Formula & Symmetry & Method & Mean Ni–neighbor distance (14 nearest neighbors) [angstrom] & Mean Cu–neighbor distance (14 nearest neighbors) [angstrom] \\
\hline
W2Co3Cu2Ni & C2 & r2SCAN meta-GGA & 2.664 & 2.663 \\